First-principles data

anatase (TiO$_2$), Cu$_{Ti}$ center, most favourable atomic arrangement for each defect charge by DFT-HSE06 (remark: the supercell may bias an open shell's anisotropy; not checked against measurements) -> ΔE^f (q = -1, E$_F$ = E$_v$, hydrostatic, ΔV/V$_0$ = -1.5%) -16 meV, strain-induced shift in formation energy under -2% in-plane biaxial strain on (001), q = -1, E$_F$ = E$_{VBM}$ 140 meV, change in defect formation energy at -1% strain under uniaxial stress along [100], charge state -1, Fermi level at the VBM 30 meV
bixbyite In2O3 (Ia-3), Fe on In's site, charge 0, spin 5/2, on the In site with 6 O at a mean 2.19 Å, about C2 symmetry, nucleus: In with 6 O at 2.13 to 2.24 Å, 3.82 Å from the atom with the most spin, mean of 2 alike by DD-PBE0 on HSE06 geometries -> NQCC of ¹¹⁵In 145 MHz, integrated spin magnetization in the atom's Voronoi volume 0.002 electrons
electron-induced ion-pair dissociation of gaseous SnF$_4$(C$_2$H$_4$) into C$_2$H$_4$⁺ and SnF$_4$⁻ by ωB97M-V//ωB97X-D3(BJ) (remark: not checked against measurements) -> thermochemical threshold at 0 K 8.12 eV
bare Ru(0001) facet, reaction Ru(dmbd)(CO)3 → C9H9O3Ru* + H* (dissociative adsorption; dmbd = 2,3-dimethylbutadiene), surface cell area 1.01 nm² by rev-vdW-DF2//r2SCAN+rVV10 (remark: r2SCAN+rVV10 missed its lab check on barriers; a lower path may exist) -> E$_a$ from the adsorbed state 1.30 eV, ΔE$_{TS}$ with reactants at infinite separation as reference -2.06 eV
amorphous In-Ga oxide (In:Ga = 3:1), O atom (bonded to 2 In and 1 Ga; 2.46 Å from the defect) at interstitial H (charge -1; as H on metal; nearest metals Ga at 1.5 Å, Ga at 3.0 Å, In at 3.0 Å, Ga at 3.1 Å and Ga at 3.2 Å) by LAK on r2SCAN geometries (remark: such values missed their lab check; a learned potential made the glass; usually not the lowest form at this charge) -> ¹⁷O quadrupole coupling constant (C_Q) 5.56 MHz
the gas-phase dissociative ionization e⁻ + Ga(OEt)2 → Ga(OEt)⁺ + OEt + 2 e⁻ by ωB97M-V//ωB97X-D3(BJ) (remark: not checked against measurements; unsure, as CCSD(T) disagrees; a structure keeps a stray imaginary mode) -> thermochemical threshold at 0 K 10.18 eV
antipolar Pbca phase of HfO$_2$, ε$_{xx}$ = ε$_{yy}$ = +1% referred to the polar phase's (001) plane, this phase's own lowest-energy orientation by HSE06 on r2SCAN+rVV10 geometries (remark: not checked against measurements) -> highest occupied level relative to that of the polar Pca2_1 film, aligned at the anions -0.13 eV, conduction-band-minimum shift from the polar Pca21 film's value, anion-aligned -0.24 eV
AlN(0001) with 0.75 ML OH and 0.25 ML H$_2$O together capping every top Al atom, surface Al atom (bonded to O and 3 N; 1.8 Å below the surface's top heavy atom; one of 12 alike) by r2SCAN ΔSCF on r2SCAN+rVV10 geometries (remark: its lab check passed, but had no case like this; the slab has an unscreened polarization field; the surface is metastable, as it has a lower form) -> final-state (screening) contribution to the Al 2p3/2 binding energy shift from the substrate line 0.27 eV
free-standing SnO$_2$ in the rutile structure (P42/mnm, (101) slab, thickness = 6 cation layers), clean slab with optimized in-plane lattice vectors, areas as cleaved by one-shot HSE06 on r2SCAN+rVV10 orbitals and geometries (remark: this method missed its lab check; the k-mesh can miss a band edge) -> ionization energy (IE) from the bulk VBM to the mean vacuum level of the two faces 8.69 eV
bare TiN(100), WF6 adsorbed on a full inhibitor layer of acetic acid (bound by AcOH → C2H3O2* + ½ H2; 5.6 per nm²), 1.78 nm² cell, gas at 10 Pa by transition-state theory on optB88-vdW//r2SCAN+rVV10 (remark: not checked against measurements; its electronic state is in doubt; the adsorbed precursor is ionized, so this holds only at about one per cell; with estimated vibrations) -> log10 θ$_{mol}$,eq (fractional, non-reactive) at 400 °C -4.9
amorphous gallium-zinc oxide (2:1 Ga:Zn), Ga atom (bonded to 4 O; to 5 O without the defect; 2.32 Å from the defect) at an O vacancy holding one H (charge +1; as H on metal; the missing O was bonded to 3 Ga; nearest metals Ga at 1.8 Å, Ga at 2.0 Å, Ga at 2.3 Å, Zn at 3.2 Å and Ga at 3.3 Å) by DFT-r2SCAN (remark: not checked against measurements; a learned potential made the glass; without the cell's charged background, about 0.2 eV higher per unit of positive charge; with the core hole its sign may differ) -> Ga 1s XPS binding energy shift (initial-state approximation) referenced to the mean of all Ga sites in the defect-free film 0.49 eV, defect-induced initial-state shift in the Ga 1s binding energy of the same atom 0.52 eV
nitrided SiO2 on Si0.75Ge0.25(110) strained to Si, mean line of the regular Si atoms inside the amorphous SiO2 in a stack by HSE06 ΔSCF (remark: one small model of the interface; includes this model's interface dipole) -> Si 2p core-level energy below the Si$_{0.75}$Ge$_{0.25}$ valence band maximum, with one-point calibration to experiment 103.30 eV
(101) surface of α-cristobalite SiO$_2$ with a single-silanol density of 4.9 nm⁻², Al atom (bonded to 3 N, and to O of the surface) of intact adsorbed Al(NMe2)3, at a coverage of 0.61/nm² by PBEsol ΔSCF on r2SCAN+rVV10 geometries (remark: not checked against measurements; at best metastable, as a reacted form is lower) -> core-level Al 2p3/2 binding-energy shift (relative to Al bonded to 3 N in gaseous Al(NMe2)3) 0.46 eV
SiF(a) → F(a) + Si(a) on the CoSi$_2$(111) surface terminated by Si by harmonic transition-state theory on optB88-vdW//rev-vdW-DF2 (remark: the same calculation in rev-vdW-DF2 missed its lab check on barriers; the saddle has no imaginary mode on a rigid slab) -> log10 of the forward rate coefficient in s⁻¹ at 200 °C 5.0, log10 of the forward rate coefficient in s⁻¹ at 300 °C 6.4, log10 of the forward rate coefficient in s⁻¹ at 400 °C 7.4, log₁₀(k_−1/s⁻¹), reverse step, per site with θ = 1 for each reacting adsorbate, T = 300 °C 8.5
formation of Rh(1,5-COD)* and cyclo[C(CHCH$_3$)CHCHCHCH]* from Rh(cyclo[C(CHCH$_3$)CHCHCHCH])(1,5-COD)* on Rh(111), cod: 1,5-cyclooctadiene by r2SCAN+rVV10//rev-vdW-DF2 (remark: the same calculation in rev-vdW-DF2 missed its lab check; the slab's lower magnetic state isn't used) -> activation barrier relative to the adsorbed reactant 0.04 eV
Be,O-codoped wurtzite Al$_{0.75}$Sc$_{0.25}$N with 8.33% of the cation sites occupied by Be and 8.33% of the anion sites by O, σ = 0, monodomain, single SQS configuration, Al$_{32}$Sc$_{12}$Be$_4$N$_{44}$O$_4$ by DFT-r2SCAN (remark: not checked against measurements) -> elastic stiffness coefficient c11 (Voigt notation) 298 GPa, elastic stiffness coefficient c12 (Voigt notation) 128 GPa, elastic stiffness coefficient c13 (Voigt notation) 116 GPa, elastic stiffness coefficient c33 (Voigt notation) 235 GPa, elastic stiffness coefficient c44 (Voigt notation) 101 GPa
amorphous Si$_3$N$_4$ surface with 4.3 NH$_2$ nm⁻² and 4.3 NH nm⁻², reaction [C5H7O2]* + Hf(OtBu)4 → OtBu* + [C5H7O2]Hf(OtBu)3 (Hf(OtBu)4 = tetrakis(tert-butoxo)hafnium) at a full inhibitor layer of acetylacetone (enol) (bound by Hacac + NH2* → C5H7O2* + NH3; 3.4 per nm²), surface cell area 1.16 nm², p = 10 Pa by transition-state theory on ωB97M-V//r2SCAN+rVV10 (remark: not checked against measurements; crowded by its periodic images; from a constrained structure, not a true saddle; its edge-sharing tetrahedra may be unusually reactive; one patch of a glass that a learned potential made; the slab has a lower form; with estimated vibrations) -> Arrhenius activation energy referenced to the adsorbed state at 250 °C 6.92 eV, log10 of the forward rate constant from the adsorbed state (s⁻¹) at 250 °C -56.6
gas-phase dissociative electron attachment e⁻ + RuCpCl → RuCp + Cl⁻ by r2SCAN-D4//ωB97X-D3(BJ) (remark: not checked against measurements) -> thermochemical threshold at 0 K 1.52 eV
B$_2$H$_6$* on hexagonal La$_2$O$_3$(0001) hydroxylated to 10.0 OH per nm², non-dissociative adsorption, θ = 0.83 nm⁻² by r2SCAN+rVV10 (remark: one of several forms of this termination; the surface is metastable, as it has a lower form; at best metastable, as a reacted form is lower in r2SCAN+rVV10) -> minimum nonbonded H(ads)···La(surf) distance 3.12 angstrom, largest adsorption-induced change in B-H bond length 0.018 angstrom
a-HfO$_2$ on monolayer WS$_2$, O atom (bonded to 1 H at 0.96 Å and 3 Hf at 2.17 to 2.61 Å; 1.4 Å into the amorphous HfO2 from the interface) in a stack by HSE06 ΔSCF on HSE06+D3(BJ) geometries (remark: atoms' shifts narrowly missed their lab check; one small model of the interface) -> O 1s chemical shift from the average binding energy in the bulk-like region of the amorphous HfO$_2$ 1.23 eV
an interstitial O2 molecule in amorphous InGaZnO4 (cooled at 3 K/ps), at a site beside a void where it rests at charge 0 as a triplet O2 molecule, with O bonded to Zn at 2.43 Å, and O bonded to no metal by DD-PBE0 (remark: a learned potential made the glass; not checked against measurements, and a related check on crystals missed; one site in one model) -> (-/2-) level's depth below the conduction band minimum 0.97 eV
4H-SiC, V$_{Si}$ center, 4H polytype, charge -4, on the Si site with 4 C at 1.88 to 1.89 Å, atom: Si with 4 C at 1.77 to 1.92 Å, 3.0 Å from the defect by HSE06 ΔSCF on r2SCAN geometries (remark: such values missed their lab check; the frozen core may make Si's shifts 10 to 20% too large) -> ΔE$_B$(Si 2p) relative to the same site in the perfect lattice -1.96 eV, ΔE$_B$(Si 2p) relative to the perfect-crystal Si site average -1.94 eV
bare NiAl(110), reaction HfCl4 → HfCl3* + Cl*, 0.92 nm² cell, gas at 10 Pa by transition-state theory on optB88-vdW//r2SCAN+rVV10 (remark: r2SCAN+rVV10 missed its lab check on sticking probabilities) -> Arrhenius activation energy referenced to the adsorbed state at 250 °C 0.45 eV, log10 of the forward rate constant from the adsorbed state (s⁻¹) at 250 °C 8.5, decadic logarithm of the reverse reaction rate constant, k in s⁻¹, at 250 °C 12.1, log10 of forward reaction events per site per second at 250 °C, disregarding the reverse reaction 4.1
c-Si, (In$_{Si}$–H$_{i}$) defect complex, charge 0, C1 but nearly Cs symmetry, local vibrational mode: the highest of 2, mainly a stretch of Si-H by DFT-r2SCAN -> fractional contribution of the defect's hydrogen atom to the kinetic energy of the mode 0.98, tilt of the defect H atom's oscillation direction away from ⟨111⟩ 7 degrees